LDA+SOC run on ScZrRhCu [F-43m], +1.5% biaxial strain in the (001) plane finished: N(E) within ~0.2 eV of EF = 0.786 states/eV per atom, average Fermi velocity = 3.702 10⁵ m/s
PET-MAD-S 1.6 (machine-learned potential) run on Au2HgSnS3Te [Cm] finished: formation energy from the elements = -0.17 eV per atom